Computed values

Within DFT (PBEsol), tetragonal Ti4Ru5Ni in P4/mmm, tetragonal is found to have a lattice constant a of 3.053 Å and a lattice constant c of 14.74 Å.
A nanosheet of HfSn3S4Se4 was studied in DFT-LDA, where its ionization energy equals 6.46 eV.
a (11-20)-oriented trigonal CaAl2Ge2 surface in P-3m1, trigonal (4.2 Å film) was studied in PBEsol+D3(BJ), where its calculated smallest direct gap equals 0.910 eV.
Experiment gives TiO2 (phase not stated) an ionisation energy of 7.3 eV. Within HSE06 hybrid DFT, a (11-20)-oriented surface of hexagonal TiO2 (titanium(IV) oxide) in P6222, hexagonal (12.4 Å film) is found to have an ionization energy of 8.35 eV.
The (11-20) surface of WC-type NbN in P-6m2 (8.9 Å film) was studied in DFT-LDA (remark: doubtful: it includes the strain energy of another functional's geometry), where its surface energy equals 3.34 J/m².
The point defect Co_{Fe} in Heusler MnFe2Al in Fm-3m, cubic (1 in 16) was studied in DFT (PBEsol) (remark: not the ground state), where its density of states within about 0.4 eV of the Fermi level equals 0.856 states/eV per atom, its spin polarisation near the Fermi level equals 75.06 %, its net spin moment of the cell equals 17.03 μB and its largest spin moment on one atom equals 2.171 μB.
Within HSE06 hybrid DFT, cubic Sc4PdPt3Sb4 in P-43m, cubic is found to have a calculated band gap of 0.76 eV.
The point defect Pb_{Al} in cubic CoAl3 in Pm-3m, cubic (1 in 24) was studied in revPBE, where its density of states within about 0.4 eV of the Fermi level equals 0.454 states/eV per atom.
The point defect V_{Sr}⁰ in tetragonal Sr2RuNbO6 in I4/m, tetragonal (30-atom cell) was studied in DFT (PBE), where its largest spin moment on one atom equals 1.230 μB.
A (100)-oriented surface of lakargiite (calcium zirconium trioxide) (11.6 Å film) was studied in DFT (PBE), where its surface energy equals 1.13 J/m².
The point defect Ti_{Bi} (site 2 of 2) in rhombohedral ZnBi2SnO6 in R3, rhombohedral (1 in 8) was studied in PET-OMat-S (machine-learned potential), where its substitution energy equals -3.51 eV.
Within DFT (PBEsol), tetragonal RuNiGe2 in P4/mmm, tetragonal is found to have an elastic constant C13 of 156.6 GPa, an elastic constant C33 of 263.4 GPa, an elastic constant C44 of 39.41 GPa, a Poisson's ratio (Hill average) of 0.388, a longitudinal speed of sound in a polycrystal of 5.125 km/s and a transverse speed of sound in a polycrystal of 2.189 km/s.